Relaxed structures from a DFT study of Ta on Al's site in GaAl3P4 (P-43m)

They can include metastable forms and reference structures, such as a clean host or a free molecule. Learned potentials proposed many of the starting structures, and made any amorphous part.

A periodic cell (Al35Ga12P48Ta, charge +1, atomic moments summing to 0.6 μB), relaxed in r2SCAN:
96
Lattice="5.4726 10.9453 5.4726 5.4726 5.4726 -10.9453 -5.4726 10.9453 -5.4726" pbc="T T T"
P 1.373 15.039 -12.314
P 4.098 23.261 -12.313
Al -2.735 13.675 -10.942
Al 2.748 13.682 -10.941
Ga 0.033 16.375 -10.898
Ga 5.473 16.423 -10.941
Al 2.753 19.136 -10.924
P 4.117 9.616 -9.606
P 1.374 12.311 -9.579
P -1.37 15.033 -9.562
P 4.104 15.055 -9.575
P 1.375 17.789 -9.561
P 4.101 20.527 -9.576
Ta 5.477 8.196 -8.204
Al 2.723 10.966 -8.182
Al 0.007 13.676 -8.198
Al 5.474 13.694 -8.208
Al 2.744 16.416 -8.196
Al 0.001 19.155 -8.197
Al 5.473 19.152 -8.208
Al 2.736 21.887 -8.199
Al 5.474 24.616 -8.21
P 4.101 6.8 -6.794
P 1.367 9.577 -6.844
P 6.833 9.626 -6.805
P -1.377 12.308 -6.846
P 4.099 12.332 -6.84
P 1.366 15.052 -6.838
P 6.842 15.055 -6.841
P 4.104 17.796 -6.838
P 1.368 20.522 -6.839
P 6.848 20.525 -6.842
P 4.104 23.262 -6.84
Ga -0.002 5.477 -5.475
Ga -0.001 10.951 -5.47
Al -2.715 13.708 -5.495
Al 2.735 13.695 -5.464
Al 8.2 13.681 -5.476
Ga 0.001 16.424 -5.475
Ga 5.471 16.421 -5.474
Al 8.194 19.134 -5.491
Al 2.733 19.154 -5.47
Ga 5.471 21.886 -5.473
Al 2.719 8.239 -5.448
Ga 5.442 10.998 -5.421
P 1.37 6.845 -4.105
P -1.371 9.577 -4.113
P 4.102 9.582 -4.09
P -4.102 12.271 -4.149
P 1.372 12.316 -4.105
P 6.85 12.33 -4.081
P -1.367 15.049 -4.103
P 9.575 15.039 -4.105
P 4.108 15.056 -4.1
P 1.37 17.784 -4.103
P 6.842 17.795 -4.099
P 4.105 20.521 -4.106
Al 8.191 16.397 -2.759
Al -0.008 19.145 -2.752
Al 2.745 5.477 -2.74
Al 0.006 8.223 -2.739
Al -2.713 10.924 -2.714
Al 2.733 10.954 -2.726
Al 0.009 13.683 -2.738
Al 5.47 13.693 -2.726
Al 2.735 16.416 -2.735
Al 5.465 19.157 -2.735
Al 2.731 21.882 -2.744
P 1.372 4.106 -1.382
P 4.097 6.846 -1.369
P -1.374 6.853 -1.389
P 1.366 9.586 -1.368
P -1.37 12.325 -1.375
P 4.105 12.321 -1.368
P 1.368 15.05 -1.37
P 6.848 15.054 -1.361
P 4.103 17.789 -1.373
P 1.367 20.502 -1.385
Ga 0.035 5.519 -0.046
Al 2.74 8.222 -0.003
Ga 5.473 10.947 0
Al 2.737 13.684 -0.002
Ga 0 16.415 -0.003
Al 2.735 19.147 -0.004
P 1.373 6.857 1.368
P 4.104 9.582 1.366
P 1.369 12.323 1.367
P 6.843 12.314 1.37
P 4.106 15.051 1.365
P 1.369 17.787 1.366
Al 2.754 5.493 2.712
Al 2.728 10.942 2.726
Al 5.474 13.682 2.724
Al 2.737 16.414 2.727
P 4.097 12.319 4.087
Ga 5.44 10.901 5.424

A periodic cell (Al17Ga6P24Ta, charge +2), relaxed in HSE06:
48
Lattice="-5.4726 -5.4726 5.4726 -5.4726 5.4726 5.4726 -5.4726 0 -10.9453" pbc="T T T"
P -6.853 1.346 -6.821
Al -8.18 -2.684 -5.503
Ga -5.398 -0.044 -5.426
Al -8.24 2.787 -5.441
P -9.574 -4.121 -4.12
P -6.834 -1.372 -4.098
P -9.572 1.374 -4.104
Al -8.167 0.037 -2.772
Ta -10.951 -2.728 -2.733
Al -2.737 -0.014 -2.737
Al -10.947 2.741 -2.737
Al -5.471 2.734 -2.719
P -4.098 -1.372 -1.37
P -12.323 1.378 -1.367
P -6.837 1.364 -1.363
P -9.57 4.081 -1.368
P -9.564 -1.343 -1.345
Al -8.17 -2.78 0.035
Ga -5.471 -0.015 -0.01
Al -8.196 2.725 0.007
Ga -10.996 0.053 0.056
P -9.573 -4.096 1.386
P -12.318 -1.367 1.385
P -6.842 -1.365 1.366
P -9.561 1.368 1.376
P -4.121 1.37 1.368
P -6.847 4.101 1.367
Al -5.476 -2.739 2.718
Al -8.21 -0.017 2.737
Al -2.765 -0.024 2.678
Al -10.927 2.732 2.744
Al -5.494 2.733 2.729
Al -13.655 -0.022 2.794
P -6.849 -4.095 4.087
P -9.577 -1.366 4.106
P -4.103 -1.369 4.09
P -12.3 1.371 4.105
P -6.858 1.367 4.098
P -4.115 4.1 4.099
Al -8.251 -2.781 5.439
Ga -5.425 0.051 5.416
Ga -5.55 5.43 5.424
Ga -10.948 -0.014 5.479
Al -8.224 2.725 5.465
P -6.857 -1.344 6.818
P -9.583 1.364 6.835
P -6.85 4.082 6.839
Al -8.254 0.037 8.245

A periodic cell (Al17Ga6P24Ta, charge +1, net moment 1 μB), relaxed in HSE06:
48
Lattice="-5.4726 -5.4726 5.4726 -5.4726 5.4726 5.4726 -5.4726 0 -10.9453" pbc="T T T"
P -6.843 1.316 -6.817
Al -8.204 -2.713 -5.483
Al -8.217 2.759 -5.461
Ga -5.445 -0.044 -5.432
P -9.584 -4.153 -4.124
P -6.849 -1.389 -4.081
P -9.569 1.378 -4.108
P -4.106 1.368 -4.095
Al -8.183 0.03 -2.753
Ta -10.949 -2.727 -2.731
Al -5.466 -2.737 -2.715
Al -2.736 -0.002 -2.737
Al -10.947 2.736 -2.737
Al -5.466 2.736 -2.725
P -6.845 -4.105 -1.367
P -4.098 -1.368 -1.367
P -12.325 1.38 -1.364
P -6.837 1.374 -1.364
P -9.577 4.086 -1.364
P -9.573 -1.318 -1.336
Al -8.197 -2.76 0.018
Ga -10.972 0.045 0.046
Ga -5.47 -0.006 -0.008
Al -8.207 2.731 0.006
P -12.31 -1.374 1.378
P -6.847 -1.364 1.363
P -9.572 1.382 1.39
P -4.104 1.367 1.366
P -6.848 4.104 1.365
Al -5.483 -2.737 2.724
Al -8.21 -0.005 2.736
Al -2.755 -0.026 2.705
Al -5.482 2.735 2.715
Al -13.667 -0.025 2.768
P -6.842 -4.103 4.096
P -9.574 -1.364 4.108
P -4.111 -1.377 4.096
P -6.849 1.382 4.084
P -4.1 4.084 4.081
Ga -5.448 0.045 5.426
Ga -5.503 5.43 5.431
Al -8.223 -2.759 5.455
Ga -10.95 -0.005 5.477
Al -8.213 2.731 5.468
P -6.846 -1.319 6.81
P -9.584 1.374 6.836
P -6.843 4.087 6.837
Al -8.237 0.029 8.225

A periodic cell (Al17Ga6P24Ta, net moment 2 μB), relaxed in HSE06:
48
Lattice="-5.4726 -5.4726 5.4726 -5.4726 5.4726 5.4726 -5.4726 0 -10.9453" pbc="T T T"
P -6.877 1.323 -6.801
Al -8.197 -2.738 -5.486
Al -8.224 2.734 -5.459
Ga -5.472 -0.03 -5.449
P -9.547 -4.147 -4.14
P -6.851 -1.386 -4.082
P -9.585 1.371 -4.097
P -4.098 1.362 -4.105
Ta -10.948 -2.734 -2.733
Al -5.476 -2.736 -2.716
Al -8.194 0.023 -2.736
Al -2.738 -0.004 -2.736
Al -10.946 2.737 -2.736
P -6.85 -4.109 -1.365
P -4.103 -1.369 -1.361
P -12.31 1.372 -1.377
P -6.831 1.385 -1.371
P -9.576 4.098 -1.37
P -9.54 -1.328 -1.331
Al -8.197 -2.738 0.016
Ga -10.946 0.024 0.021
Ga -5.474 0.001 0
Al -8.212 2.736 -0.001
P -12.306 -1.381 1.365
P -6.839 -1.367 1.379
P -9.576 1.387 1.389
P -4.097 1.363 1.365
P -6.845 4.106 1.362
Al -10.935 -2.738 2.727
Al -5.486 -2.736 2.746
Al -13.67 -0.02 2.735
Al -8.209 0.003 2.736
Al -2.751 -0.021 2.738
Al -5.473 2.736 2.714
P -6.85 -4.11 4.105
P -9.581 -1.366 4.091
P -4.114 -1.381 4.109
P -6.845 1.388 4.085
P -4.099 4.085 4.082
Ga -5.475 0.023 5.45
Ga -5.476 5.444 5.448
Al -8.223 -2.737 5.456
Ga -10.946 0.001 5.47
Al -8.209 2.736 5.476
P -6.879 -1.329 6.805
P -9.592 1.385 6.844
P -6.843 4.098 6.844
Al -8.227 0.022 8.207

A periodic cell (Al17Ga6P24Ta, charge -2, net moment 4 μB), relaxed in HSE06:
48
Lattice="-5.4726 -5.4726 5.4726 -5.4726 5.4726 5.4726 -5.4726 0 -10.9453" pbc="T T T"
P -6.839 -1.361 -9.567
Al -8.209 0.009 -8.196
P -9.568 -1.384 -6.838
P -6.89 1.329 -6.779
Al -8.198 -2.754 -5.472
Ga -5.492 -0.014 -5.451
Al -8.222 2.718 -5.47
P -9.535 -4.133 -4.161
P -6.853 -1.398 -4.074
P -9.586 1.358 -4.099
P -4.099 1.364 -4.1
Ta -10.953 -2.751 -2.731
Al -5.476 -2.736 -2.713
Al -8.226 -0.012 -2.726
Al -2.738 -0.001 -2.736
Al -10.946 2.717 -2.735
P -6.843 -4.106 -1.361
P -4.106 -1.361 -1.356
P -12.307 1.358 -1.376
P -6.842 1.387 -1.384
P -9.582 4.112 -1.375
P -9.53 -1.351 -1.313
Al -8.207 -2.734 0.01
Ga -10.933 -0.003 0.01
Ga -5.49 0.009 0.002
Al -8.22 2.744 -0.013
P -12.324 -1.379 1.364
P -6.838 -1.366 1.394
P -9.575 1.398 1.388
P -4.106 1.367 1.361
P -6.844 4.112 1.355
Al -10.946 -2.728 2.718
Al -13.688 0.012 2.723
Al -8.207 0.021 2.738
Al -5.473 2.741 2.714
Al -5.476 -2.731 2.754
P -6.85 -4.109 4.102
P -9.583 -1.364 4.08
P -6.841 1.4 4.086
P -4.095 4.077 4.077
Al -8.215 -2.732 5.463
Ga -10.933 0.009 5.468
Ga -5.482 -0.007 5.459
Al -8.199 2.748 5.483
P -6.886 -1.349 6.781
P -9.578 1.388 6.851
Al -8.197 -0.011 8.195
Ga -10.928 -0.012 10.926

A periodic cell (Al17Ga6P24Ta, charge -4, net moment 4 μB), relaxed in HSE06:
48
Lattice="-5.4726 -5.4726 5.4726 -5.4726 5.4726 5.4726 -5.4726 0 -10.9453" pbc="T T T"
P -6.838 -1.358 -9.567
Al -8.201 0.015 -8.193
P -6.9 1.326 -6.775
Al -8.208 -2.749 -5.472
Ga -5.501 -0.012 -5.459
Al -8.211 2.724 -5.482
P -9.517 -4.148 -4.174
P -6.855 -1.397 -4.06
P -9.576 1.374 -4.096
P -4.091 1.356 -4.106
Ta -10.949 -2.78 -2.739
Al -5.484 -2.739 -2.708
Al -8.221 0.008 -2.715
Al -2.739 -0.016 -2.734
Al -10.943 2.713 -2.74
P -12.307 1.378 -1.377
P -6.82 1.394 -1.378
P -9.581 4.114 -1.376
P -4.103 -1.371 -1.35
P -9.545 -1.328 -1.342
Al -8.239 -2.727 -0.033
Ga -16.394 -0.011 -0.012
Ga -10.927 0.009 -0.006
Ga -5.493 -0.016 0.007
Al -8.226 2.744 -0.021
P -12.311 -1.377 1.364
P -6.861 -1.378 1.389
P -9.573 1.4 1.398
P -4.104 1.353 1.356
P -6.849 4.102 1.357
Al -10.936 -2.725 2.711
Al -13.692 0.012 2.72
Al -8.211 0.011 2.742
Al -5.466 2.733 2.71
Al -5.489 -2.725 2.761
P -6.856 -4.116 4.107
P -9.572 -1.378 4.091
P -4.111 -1.377 4.106
P -12.316 1.354 4.113
P -6.845 1.401 4.079
P -4.094 4.079 4.056
Al -8.182 -2.727 5.502
Ga -10.935 -0.013 5.468
Ga -5.487 0.009 5.479
Al -8.194 2.742 5.499
P -6.876 -1.324 6.807
P -9.603 1.393 6.853
Al -8.193 0.012 8.187

A periodic cell (Al17Ga6P24Ta, charge -3, net moment 1 μB), relaxed in HSE06:
48
Lattice="-5.4726 -5.4726 5.4726 -5.4726 5.4726 5.4726 -5.4726 0 -10.9453" pbc="T T T"
P -6.845 -1.369 -9.57
P -9.581 -1.392 -6.834
P -6.929 1.313 -6.766
Al -8.193 -2.731 -5.473
Ga -5.483 -0.032 -5.455
Al -8.227 2.75 -5.473
Ga -10.928 5.455 -5.482
P -9.512 -4.124 -4.156
P -6.847 -1.393 -4.069
P -9.58 1.371 -4.097
Ta -10.974 -2.801 -2.717
Al -5.467 -2.741 -2.71
Al -13.664 -0.005 -2.746
Al -8.226 -0.008 -2.733
Al -2.739 0.014 -2.736
Al -10.947 2.72 -2.737
P -6.847 -4.107 -1.365
P -4.1 -1.356 -1.361
P -12.309 1.368 -1.376
P -6.846 1.388 -1.378
P -9.573 4.102 -1.375
P -9.542 -1.361 -1.348
Al -8.199 -2.731 0.01
Ga -10.931 -0.008 -0.008
Ga -5.483 0.022 -0.004
Al -8.214 2.742 -0.001
P -9.575 -4.103 1.367
P -12.314 -1.384 1.363
P -6.843 -1.352 1.387
P -9.582 1.391 1.383
P -4.103 1.367 1.364
P -6.848 4.121 1.36
Al -10.94 -2.733 2.733
Al -5.483 -2.737 2.738
Al -13.673 -0.012 2.724
Al -8.207 0.039 2.737
Al -2.755 -0.02 2.74
Al -5.48 2.737 2.71
P -6.847 -4.104 4.105
P -9.577 -1.351 4.083
P -6.833 1.394 4.089
P -4.101 4.087 4.07
Al -8.218 -2.731 5.461
Ga -10.938 0.022 5.471
Ga -5.477 -0.006 5.475
Al -8.201 2.742 5.473
P -6.873 -1.355 6.807
P -9.575 1.387 6.847

A periodic cell (Al17Ga6P24Ta, charge -1, net moment 1 μB), relaxed in HSE06:
48
Lattice="-5.4726 -5.4726 5.4726 -5.4726 5.4726 5.4726 -5.4726 0 -10.9453" pbc="T T T"
P -6.86 1.329 -6.831
Al -8.211 -2.745 -5.477
Ga -5.498 -0.04 -5.461
Al -8.207 2.721 -5.489
P -9.541 -4.156 -4.136
P -6.852 -1.405 -4.07
P -4.106 1.35 -4.107
P -9.572 1.382 -4.108
Ta -10.929 -2.734 -2.739
Al -5.475 -2.743 -2.71
Al -8.204 0.014 -2.743
Al -2.736 -0.003 -2.74
Al -10.947 2.726 -2.744
P -4.098 -1.368 -1.36
P -12.316 1.38 -1.375
P -6.834 1.375 -1.375
P -9.578 4.084 -1.371
P -9.527 -1.339 -1.336
Al -8.205 -2.747 0.013
Ga -10.942 0.01 0.003
Ga -5.473 -0.001 0
Al -8.213 2.733 -0.005
P -12.307 -1.389 1.358
P -6.843 -1.369 1.378
P -9.583 1.382 1.382
P -4.089 1.358 1.358
P -6.843 4.104 1.358
Al -10.939 -2.741 2.723
Al -5.484 -2.741 2.743
Al -13.673 -0.034 2.731
Al -8.209 0.008 2.732
Al -2.748 -0.022 2.745
Al -5.463 2.731 2.706
P -6.848 -4.113 4.103
P -9.577 -1.369 4.087
P -4.118 -1.388 4.105
P -12.323 1.352 4.106
P -6.838 1.39 4.074
Ga -5.454 5.438 5.446
Al -8.206 -2.735 5.463
Ga -10.943 -0.003 5.467
Ga -5.481 0.019 5.458
Al -8.198 2.734 5.473
P -6.868 -1.342 6.815
P -9.586 1.385 6.836
P -6.841 4.097 6.843
Al -8.21 0.019 8.195
P -9.558 -1.394 9.534

A periodic cell (Al17Ga6P24Ta, charge -1, net moment 3 μB), relaxed in HSE06:
48
Lattice="-5.4726 -5.4726 5.4726 -5.4726 5.4726 5.4726 -5.4726 0 -10.9453" pbc="T T T"
P -6.921 1.307 -6.792
Al -8.188 -2.741 -5.475
Ga -5.481 -0.027 -5.464
Al -8.227 2.729 -5.477
P -9.499 -4.156 -4.156
P -6.835 -1.391 -4.084
P -9.583 1.366 -4.097
Ta -10.949 -2.783 -2.734
Al -8.203 -0.002 -2.741
Al -2.734 0 -2.741
Al -10.948 2.725 -2.742
P -4.098 -1.366 -1.363
P -9.522 -1.347 -1.351
P -12.305 1.364 -1.382
P -6.837 1.384 -1.38
P -9.574 4.102 -1.38
Al -8.19 -2.731 0.003
Ga -10.929 -0.007 -0.011
Ga -5.478 0.008 -0.006
Al -8.213 2.739 -0.01
P -12.302 -1.393 1.346
P -9.566 -4.111 1.358
P -6.839 -1.361 1.382
P -1.374 -1.367 1.37
P -9.576 1.383 1.374
P -4.102 1.36 1.365
P -6.841 4.107 1.356
Al -10.936 -2.74 2.72
Al -5.486 -2.743 2.743
Al -13.653 -0.028 2.721
Al -8.207 0.02 2.733
Al -2.766 -0.03 2.746
Al -5.473 2.735 2.714
Al -10.936 2.733 2.751
P -6.853 -4.111 4.111
P -9.579 -1.362 4.079
P -4.119 -1.399 4.118
P -12.312 1.362 4.1
P -6.835 1.385 4.087
P -4.103 4.084 4.077
Al -8.226 -2.727 5.464
Ga -10.937 0.007 5.468
Ga -5.481 -0.004 5.472
Al -8.2 2.736 5.473
Ga -5.459 5.449 5.457
P -6.886 -1.345 6.811
P -9.58 1.385 6.844
Al -8.209 0 8.2

A periodic cell (Al17Ga6P24Ta, charge +2), relaxed in DD-RSH-CAM with forces of up to 0.11 eV/Å left:
48
Lattice="-5.4726 -5.4726 5.4726 -5.4726 5.4726 5.4726 -5.4726 0 -10.9453" pbc="T T T"
P -6.86 1.348 -6.823
Al -8.18 -2.684 -5.505
Ga -5.399 -0.043 -5.426
Al -8.241 2.787 -5.439
P -9.567 -4.119 -4.118
P -6.837 -1.375 -4.095
P -9.571 1.377 -4.101
Al -8.165 0.04 -2.773
Ta -10.951 -2.727 -2.733
Al -2.736 -0.014 -2.737
Al -10.947 2.741 -2.737
Al -5.471 2.734 -2.719
P -4.095 -1.375 -1.373
P -12.324 1.38 -1.371
P -6.838 1.367 -1.364
P -9.567 4.078 -1.37
P -9.555 -1.345 -1.346
Al -8.168 -2.78 0.037
Ga -5.47 -0.015 -0.009
Al -8.196 2.725 0.007
Ga -10.995 0.052 0.055
P -9.57 -4.094 1.389
P -12.319 -1.37 1.388
P -6.843 -1.367 1.369
P -9.558 1.37 1.379
P -4.118 1.373 1.372
P -6.85 4.098 1.37
Al -5.476 -2.739 2.718
Al -8.21 -0.017 2.736
Al -2.766 -0.026 2.677
Al -10.927 2.732 2.743
Al -5.494 2.733 2.729
Al -13.654 -0.024 2.795
P -6.851 -4.093 4.083
P -9.575 -1.368 4.103
P -4.102 -1.372 4.088
P -12.303 1.375 4.101
P -6.862 1.369 4.095
P -4.112 4.097 4.096
Al -8.252 -2.781 5.437
Ga -5.426 0.051 5.417
Ga -5.549 5.431 5.424
Ga -10.95 -0.014 5.478
Al -8.223 2.725 5.465
P -6.866 -1.345 6.82
P -9.582 1.367 6.837
P -6.852 4.079 6.841
Al -8.256 0.04 8.246

A periodic cell (Al17Ga6P24Ta, charge +1, net moment 1 μB), relaxed in DD-RSH-CAM:
48
Lattice="-5.4726 -5.4726 5.4726 -5.4726 5.4726 5.4726 -5.4726 0 -10.9453" pbc="T T T"
P -6.852 1.316 -6.807
Al -8.199 -2.71 -5.485
Al -8.223 2.763 -5.458
Ga -5.438 -0.048 -5.429
P -9.574 -4.155 -4.134
P -6.852 -1.39 -4.076
P -9.566 1.381 -4.102
Al -8.182 0.031 -2.753
Ta -10.949 -2.729 -2.733
Al -5.469 -2.74 -2.716
Al -2.738 -0.004 -2.737
Al -10.947 2.739 -2.737
Al -5.47 2.735 -2.728
P -6.846 -4.104 -1.367
P -4.096 -1.374 -1.374
P -12.33 1.385 -1.37
P -6.841 1.376 -1.365
P -9.568 4.08 -1.37
P -9.563 -1.319 -1.331
Al -8.192 -2.759 0.021
Ga -10.974 0.049 0.047
Ga -5.472 -0.013 -0.006
Al -8.203 2.732 0.007
P -9.571 -4.097 1.383
P -12.317 -1.375 1.382
P -6.851 -1.37 1.376
P -9.566 1.39 1.392
P -4.102 1.369 1.368
P -6.85 4.101 1.373
Al -5.478 -2.738 2.728
Al -8.21 0 2.736
Al -2.755 -0.023 2.704
Al -5.48 2.733 2.717
Al -13.666 -0.022 2.769
P -6.852 -4.097 4.089
P -9.567 -1.371 4.095
P -4.101 -1.378 4.092
P -6.855 1.389 4.082
P -4.096 4.082 4.076
Ga -5.445 0.046 5.422
Ga -5.51 5.427 5.425
Al -8.229 -2.76 5.452
Ga -10.946 -0.013 5.474
Al -8.218 2.732 5.466
P -6.856 -1.319 6.804
P -9.581 1.376 6.838
P -6.852 4.082 6.841
Al -8.239 0.031 8.225

A periodic cell (Al17Ga6P24Ta, net moment 2 μB), relaxed in DD-RSH-CAM:
48
Lattice="-5.4726 -5.4726 5.4726 -5.4726 5.4726 5.4726 -5.4726 0 -10.9453" pbc="T T T"
P -6.886 1.323 -6.801
Al -8.194 -2.739 -5.487
Al -8.227 2.734 -5.457
Ga -5.472 -0.029 -5.449
P -9.539 -4.146 -4.14
P -6.853 -1.389 -4.08
P -9.583 1.372 -4.093
Ta -10.948 -2.734 -2.733
Al -5.477 -2.736 -2.716
Al -8.191 0.025 -2.736
Al -2.738 -0.004 -2.736
Al -10.946 2.737 -2.736
P -6.852 -4.107 -1.368
P -4.1 -1.372 -1.364
P -12.312 1.373 -1.381
P -6.832 1.389 -1.373
P -9.573 4.096 -1.373
P -9.532 -1.329 -1.332
Al -8.195 -2.738 0.018
Ga -10.946 0.024 0.02
Ga -5.474 0.001 0
Al -8.212 2.736 -0.001
P -9.567 -4.109 1.37
P -12.308 -1.384 1.366
P -6.841 -1.369 1.383
P -9.573 1.389 1.391
P -4.095 1.366 1.367
P -6.848 4.103 1.364
Al -10.935 -2.738 2.726
Al -5.486 -2.736 2.747
Al -13.668 -0.022 2.736
Al -8.209 0.004 2.736
Al -2.753 -0.023 2.737
Al -5.473 2.736 2.714
P -6.853 -4.108 4.102
P -9.579 -1.368 4.087
P -4.112 -1.385 4.108
P -6.847 1.391 4.083
P -4.097 4.083 4.08
Ga -5.475 5.445 5.449
Al -8.225 -2.737 5.454
Ga -10.946 0 5.471
Ga -5.475 0.023 5.45
Al -8.209 2.736 5.476
P -6.888 -1.329 6.805
P -9.59 1.389 6.846
P -6.846 4.096 6.846
Al -8.23 0.024 8.207

A periodic cell (Al17Ga6P24Ta, charge -1, net moment 3 μB), relaxed in DD-RSH-CAM:
48
Lattice="-5.4726 -5.4726 5.4726 -5.4726 5.4726 5.4726 -5.4726 0 -10.9453" pbc="T T T"
P -9.589 -1.396 -6.824
P -6.926 1.318 -6.79
Al -8.191 -2.734 -5.47
Ga -5.484 -0.025 -5.461
Al -8.233 2.739 -5.475
Ga -10.936 5.456 -5.479
P -9.501 -4.143 -4.145
P -6.841 -1.388 -4.073
P -9.58 1.377 -4.089
Ta -10.956 -2.779 -2.73
Al -5.467 -2.737 -2.717
Al -8.208 0.004 -2.735
Al -2.738 0.004 -2.739
Al -10.949 2.732 -2.737
P -6.846 -4.104 -1.37
P -4.1 -1.362 -1.362
P -9.526 -1.349 -1.351
P -12.312 1.377 -1.382
P -6.838 1.394 -1.384
P -9.569 4.103 -1.378
Al -8.193 -2.726 0.009
Ga -10.934 -0.002 -0.012
Ga -5.484 0.014 -0.002
Al -8.211 2.742 -0.005
P -9.568 -4.106 1.363
P -12.305 -1.393 1.351
P -6.844 -1.361 1.389
P -1.381 -1.367 1.379
P -9.578 1.39 1.377
P -4.102 1.368 1.369
P -6.843 4.111 1.361
Al -10.934 -2.733 2.723
Al -5.488 -2.737 2.749
Al -13.654 -0.024 2.723
Al -8.209 0.027 2.735
Al -2.769 -0.024 2.75
Al -5.479 2.736 2.718
P -6.856 -4.107 4.108
P -9.573 -1.361 4.082
P -6.84 1.389 4.093
P -4.109 4.089 4.076
Al -8.225 -2.726 5.467
Ga -10.936 0.013 5.47
Ga -5.482 0 5.482
Al -8.206 2.741 5.478
P -6.892 -1.345 6.82
P -9.582 1.392 6.854
Al -8.213 0.007 8.205

A periodic cell (Al17Ga6P24Ta, charge -2, net moment 4 μB), relaxed in DD-RSH-CAM:
48
Lattice="-5.4726 -5.4726 5.4726 -5.4726 5.4726 5.4726 -5.4726 0 -10.9453" pbc="T T T"
P -6.841 -1.364 -9.564
Al -8.214 0.006 -8.199
P -9.566 -1.388 -6.839
P -6.902 1.331 -6.78
Al -8.193 -2.753 -5.476
Ga -5.49 -0.01 -5.454
Al -8.228 2.719 -5.467
P -9.523 -4.131 -4.16
P -6.853 -1.397 -4.074
P -9.584 1.358 -4.094
P -4.097 1.367 -4.097
Ta -10.953 -2.754 -2.731
Al -5.476 -2.736 -2.715
Al -8.221 -0.009 -2.725
Al -2.738 -0.002 -2.736
Al -10.946 2.716 -2.735
P -6.845 -4.103 -1.363
P -4.103 -1.365 -1.36
P -12.309 1.359 -1.381
P -6.843 1.391 -1.383
P -9.58 4.109 -1.378
P -9.521 -1.354 -1.315
Al -8.202 -2.735 0.014
Ga -10.933 -0.004 0.007
Ga -5.489 0.008 0.002
Al -8.221 2.744 -0.012
P -12.326 -1.383 1.365
P -6.839 -1.366 1.398
P -9.574 1.398 1.389
P -4.104 1.37 1.364
P -6.847 4.109 1.358
Al -10.947 -2.727 2.718
Al -13.683 0.009 2.725
Al -8.207 0.022 2.738
Al -5.473 2.742 2.715
Al -5.476 -2.73 2.753
P -6.852 -4.106 4.099
P -9.582 -1.365 4.076
P -6.842 1.401 4.086
P -4.094 4.078 4.077
Al -8.219 -2.733 5.459
Ga -10.935 0.008 5.468
Ga -5.481 -0.008 5.462
Al -8.198 2.749 5.483
P -6.895 -1.352 6.784
P -9.577 1.391 6.851
Al -8.202 -0.008 8.194
Ga -10.929 -0.01 10.93

A periodic cell (Al17Ga6P24Ta, charge -4, net moment 4 μB), relaxed in DD-RSH-CAM:
48
Lattice="-5.4726 -5.4726 5.4726 -5.4726 5.4726 5.4726 -5.4726 0 -10.9453" pbc="T T T"
P -6.84 -1.361 -9.565
Al -8.207 0.011 -8.195
P -6.913 1.328 -6.776
Al -8.201 -2.749 -5.475
Ga -5.499 -0.008 -5.464
Al -8.218 2.725 -5.479
P -9.502 -4.147 -4.172
P -6.854 -1.395 -4.062
P -9.576 1.373 -4.092
P -4.089 1.359 -4.104
Ta -10.949 -2.784 -2.74
Al -5.483 -2.738 -2.71
Al -8.215 0.011 -2.714
Al -2.739 -0.017 -2.734
Al -10.944 2.712 -2.74
P -4.101 -1.374 -1.353
P -12.308 1.376 -1.381
P -6.82 1.399 -1.378
P -9.579 4.11 -1.379
P -9.535 -1.332 -1.345
Al -8.233 -2.727 -0.027
Ga -16.396 -0.006 -0.008
Ga -10.926 0.005 -0.009
Ga -5.491 -0.016 0.007
Al -8.226 2.745 -0.02
P -12.313 -1.383 1.364
P -6.862 -1.376 1.393
P -9.574 1.399 1.397
P -4.102 1.357 1.359
P -6.851 4.099 1.361
Al -10.935 -2.725 2.712
Al -13.686 0.007 2.722
Al -8.211 0.014 2.742
Al -5.466 2.733 2.713
Al -5.49 -2.724 2.761
P -6.859 -4.113 4.103
P -9.571 -1.376 4.087
P -4.109 -1.382 4.106
P -12.318 1.358 4.11
P -6.844 1.401 4.08
P -4.095 4.082 4.058
Al -8.188 -2.728 5.496
Ga -10.937 -0.013 5.469
Ga -5.488 0.005 5.482
Al -8.193 2.741 5.498
P -6.887 -1.328 6.81
P -9.604 1.399 6.853
Al -8.199 0.016 8.185

A periodic cell (Al17Ga6P24Ta, charge -3, net moment 1 μB), relaxed in DD-RSH-CAM:
48
Lattice="-5.4726 -5.4726 5.4726 -5.4726 5.4726 5.4726 -5.4726 0 -10.9453" pbc="T T T"
P -6.846 -1.369 -9.569
P -9.579 -1.395 -6.836
P -6.943 1.314 -6.765
Al -8.187 -2.731 -5.477
Ga -5.481 -0.028 -5.457
Al -8.233 2.751 -5.468
Ga -10.929 5.459 -5.48
P -9.5 -4.122 -4.156
P -6.848 -1.393 -4.07
P -9.578 1.371 -4.092
Ta -10.974 -2.802 -2.715
Al -5.466 -2.741 -2.713
Al -8.22 -0.005 -2.732
Al -2.739 0.013 -2.736
Al -10.947 2.72 -2.737
P -6.847 -4.105 -1.367
P -4.098 -1.36 -1.364
P -12.311 1.368 -1.382
P -6.848 1.392 -1.378
P -9.572 4.102 -1.377
P -9.529 -1.362 -1.346
Al -8.193 -2.732 0.013
Ga -10.933 -0.01 -0.01
Ga -5.482 0.02 -0.005
Al -8.216 2.743 -0.001
P -9.572 -4.1 1.371
P -12.316 -1.387 1.364
P -6.843 -1.353 1.391
P -9.581 1.39 1.382
P -4.103 1.37 1.367
P -6.85 4.118 1.363
Al -10.94 -2.733 2.734
Al -5.483 -2.737 2.738
Al -13.67 -0.012 2.726
Al -8.207 0.038 2.737
Al -2.759 -0.02 2.738
Al -5.481 2.738 2.713
P -6.85 -4.102 4.102
P -9.577 -1.352 4.08
P -6.834 1.393 4.09
P -4.101 4.087 4.072
Al -8.223 -2.733 5.457
Ga -10.938 0.02 5.471
Ga -5.476 -0.007 5.477
Al -8.2 2.743 5.473
P -6.884 -1.356 6.805
P -9.573 1.391 6.846
Al -8.196 -0.003 8.198
